Computed values

At the r²SCAN level, HfZrNi6 [P6_3/mmc] shows a ρλ along the worst axis of 47.1 ×10⁻¹⁶ Ω m². According to r²SCAN, TaCo4Al3 [I4/mmm] has a ρλ along the worst axis of 47.3 ×10⁻¹⁶ Ω m² and a spin polarisation of the current of 62 %. According to r²SCAN, Ta10Ge7 [P-31m] has a ρλ along the worst axis of 21.4 ×10⁻¹⁶ Ω m². According to r2SCAN+rVV10, Rb3Ag2CdCl9 [P-3m1] has a ρλ along the worst axis of 87.7 ×10⁻¹⁶ Ω m². At the r²SCAN level, Sc5Sn3As [P6_3/mcm] shows a ρλ along the worst axis of 62.6 ×10⁻¹⁶ Ω m². According to r²SCAN, Zr5Ga2Al [I4/mcm] has a ρλ along the worst axis of 25.4 ×10⁻¹⁶ Ω m² and a spin polarisation of the current of 35 %. At the r²SCAN level, Ca4Pd3Ag [P4/mmm] shows a ρλ along the worst axis of 20.5 ×10⁻¹⁶ Ω m². At the r²SCAN level, Ta3AlB8 [P6/mmm] shows a ρλ along the worst axis of 16.3 ×10⁻¹⁶ Ω m². At the r²SCAN level, Ba4SrIn2 [R-3m] shows a ρλ along the worst axis of 49.1 ×10⁻¹⁶ Ω m² and a spin polarisation of the current of 32 %. At the r²SCAN level, Ag3Au4In [I4/mmm] shows a ρλ along the worst axis of 15.6 ×10⁻¹⁶ Ω m². At the r²SCAN level, Sc2Zn6Si3 [P-62m] shows a ρλ along the worst axis of 46.5 ×10⁻¹⁶ Ω m². According to r²SCAN, Na2PuSnS4 [P2/m] has a ρλ along the worst axis of 461 ×10⁻¹⁶ Ω m². At the r²SCAN level, TaNi12Ge3 [P4/mmm] shows a ρλ along the worst axis of 115 ×10⁻¹⁶ Ω m². At the r²SCAN level, ScPt5Zn4 [P4/mmm] shows a ρλ along the worst axis of 20.0 ×10⁻¹⁶ Ω m². At the r²SCAN level, Ca2LaSbN [P4/mmm] shows a ρλ along the worst axis of 25.8 ×10⁻¹⁶ Ω m². According to r²SCAN, Mg7Au2Ga [P3m1] has a ρλ along the worst axis of 17.5 ×10⁻¹⁶ Ω m².